With DFT-PBEsol, we obtain for LiCdBiF6 (P3) a calculated VBM–CBM gap of 4.36 eV.
With DD-r2SCANH, we obtain for Cd2Zn4Se4STe (P1, triclinic) a calculated smallest direct gap of 2.555 eV.